Within PBEsol on HSE06 geometries, Nb on Hf's site next to Sr on Hf's site in monoclinic HfO2 (P21/c) (charge 0, spin 1/2, about C1 symmetry, nucleus: Hf with 7 O at 2.02 to 2.46 Å, 2.03 Å from the atom with the most spin) (remark: this charge is never the stable one; the isotropic part lacks core polarization) is found to have a Hf-177 isotropic HFCC of -16.3 MHz and a ¹⁷⁷Hf anisotropic hyperfine parameter b (A∥ = a + 2b) of -0.68 MHz.

Within BEEF-vdW on rev-vdW-DF2 geometries, an ordered monolayer of the amine C18H39N (R-NH2 → RNH2*, R = octadecyl) on clean Ir(111) (1-molecule cell, 5.24 molecules/nm²) (remark: not checked against measurements; a thicker slab probably binds a little more strongly) is found to have a ΔE_rxn per molecule (vs uncoated surface + gas, negative if favourable) of -1.91 eV.

A vacancy on the Ga sublattice of beta-gallium sesquioxide (C2/m, no. 12) (q = -3 defect at the Ga(oct) position) was studied in HSE06 (partly with r2SCAN force constants) + T-matrix (remark: not checked against measurements; the defect's scattering is probably a little low; a charged defect's resonance can depend on the cell's size; a lower structure may have been missed; this charge state may not be the stable one), where its lowest frequency of resonant phonon scattering, identified from phase shifts, sharp or broad equals 3.2 THz.

Within ωB97M-V/SMD//B3LYP-D4 with 12 explicit outer waters and a learned potential's vibrations, the aqueous conversion of [Y(C6H5O2)(H2O)6]²⁺ (dodecahedral, singlet, ligand bound by 1 phenolic O and 1 phenolic OH, protonated at coordinated phenolic O) to [Y(C6H5O2)(H2O)7]²⁺ (square antiprismatic, singlet, ligand bound by 1 phenolic O, protonated at phenolic O) (balanced by liquid water; ligand, in any protonation state: catecholate) (remark: not checked against measurements; unsure by about 10 kJ/mol) is found to have a ΔG°(25 °C) of 25.0 kJ mol⁻¹.